Calculated properties

* Sc3In2N5(1 1 0) (space group I4/mmm), film thickness 6.8 Å: vdW-DF-C09 (remark: doubtful: it includes the strain energy of another functional's geometry) surface energy σ 1.36 J/m2
* Li2TaNbO6 (space group R3): MACE-MPA-0+D3(BJ) (machine-learned potential) V/N 10.7 Å^3/atom
* Sb2Se2Te (space group R3m), 2D sheet, 2L: HSE06@PBE computed band gap Eg 0.56 eV
* LaCuOS(1 0 0) (space group P4/nmm), film thickness 8.0 Å: r²SCAN+D4 conduction band minimum below the vacuum level 2.19 eV